First-principles data

| Compound | Space group | Functional | Remark | Energy of mixing from Ca2MgRh2 and Ca2MgCo2 in the Immm structure [meV/atom] |
|---|---|---|---|---|
| intermetallic Ca4Mg2CoRh3 | C2 | HSE06 | doubtful | -40.48 |
| intermetallic Ca2MgCoRh | C2/c | PBEsol | doubtful: the cell and its end members may not have kept one structure | -3.641 |